Within PBEsol, V4Pt (R-3m) is found to have a N(E) within ~0.4 eV of E_F of 1.115 states/eV per atom.

Within HSEsol, Al₃Pt₃Ti₂ (R3̄m) (superlattice period 1 + 1) is found to have a N(E) within ~0.4 eV of E_F of 0.401 states/eV per atom.

Within PBEsol, CaP₂Pd₄Si₂Y (P4mm) (superlattice period 1 + 1) (remark: doubtful: the k-mesh, or the interpolation on it, may be too coarse) is found to have a N(E) within ~0.4 eV of E_F of 0.423 states/eV per atom.

fluorite-type copper dialuminide was studied in r2SCAN, where its N(E) within ~0.4 eV of E_F equals 0.268 states/eV per atom.

Within LDA, MoWGe4 (Cmmm) (1 + 1 superlattice) is found to have a N(E) within ~0.4 eV of E_F of 0.266 states/eV per atom.

Ti3Pt (Pm-3n) was studied in TPSS, where its N(E) within ~0.4 eV of E_F equals 1.244 states/eV per atom.

ZrTiSi4 (C2/m) (2 + 2 superlattice) was studied in vdW-DF2, where its N(E) within ~0.4 eV of E_F equals 0.298 states/eV per atom.

AlCd₂Rh₄Ti (P4/mmm) was studied in MS-B86bl, where its N(E) within ~0.4 eV of E_F equals 0.279 states/eV per atom.

C₂CrHf (I4₁/amd) was studied in GAM, where its N(E) within ~0.4 eV of E_F equals 0.555 states/eV per atom, its spin polarisation in the vicinity of the Fermi level equals 69.39 % and its largest single-site spin moment (m_max) equals 2.121 μ_B.

TiNbFe3Pt3 (Pmmm) (2 + 2 superlattice) was studied in r2SCAN (remark: doubtful), where its N(E) within ~0.4 eV of E_F equals 0.512 states/eV per atom, its spin polarisation in the vicinity of the Fermi level equals -67.85 % and its largest single-site spin moment (m_max) equals 2.796 μ_B.

Co₂LaSi₂Zr (P3̄m1) was studied in v2-sregTM, where its N(E) within ~0.4 eV of E_F equals 0.809 states/eV per atom.

Within TPSS, HfP₂Rh₂ (P3̄m1) is found to have a N(E) within ~0.4 eV of E_F of 0.511 states/eV per atom.

Within optB88-vdW, NbNiGe (Pnma) is found to have a N(E) within ~0.4 eV of E_F of 0.625 states/eV per atom.

Within r2SCAN, Co₂Ir₄MoTa (C2) (superlattice period 2 + 2) is found to have a N(E) within ~0.4 eV of E_F of 0.650 states/eV per atom.

Ba₂CaIn₂Sb₄ (C2/m) was studied in rMS-RPBEl, where its N(E) within ~0.4 eV of E_F equals 0.217 states/eV per atom.

Within OFR2, AlPd₃ (Pm3̄m) is found to have a N(E) within ~0.4 eV of E_F of 0.717 states/eV per atom.

CrHf₂Zn (P4/mmm) was studied in r2SCAN+rVV10, where its N(E) within ~0.4 eV of E_F equals 1.020 states/eV per atom.

CoSiTi (Pnma) was studied in r2SCAN, where its N(E) within ~0.4 eV of E_F equals 0.706 states/eV per atom.

MgPt₂Ta (P4/mmm) was studied in HSE06, where its N(E) within ~0.4 eV of E_F equals 0.289 states/eV per atom.

MoSe₈WZr₂ (Pm) (superlattice period 1 + 1) was studied in LDA, where its N(E) within ~0.4 eV of E_F equals 0.586 states/eV per atom.

Co₃RuSi₄Y₂ (P4̄m2) was studied in PBEsol, where its N(E) within ~0.4 eV of E_F equals 0.597 states/eV per atom and its spin polarisation in the vicinity of the Fermi level equals 3.50 %.

Within AM05, GeSnY₂ (Amm2) (superlattice period 1 + 1) is found to have a N(E) within ~0.4 eV of E_F of 0.537 states/eV per atom.

Within LDA, silicon ditelluride (Pa3̄) is found to have a N(E) within ~0.4 eV of E_F of 0.598 states/eV per atom.

Within MS2, BNiRh₂Sc (P4/mmm) (remark: doubtful: the average over energy may be far from the value at the Fermi level itself, and can even change the other way) is found to have a N(E) within ~0.4 eV of E_F of 0.182 states/eV per atom.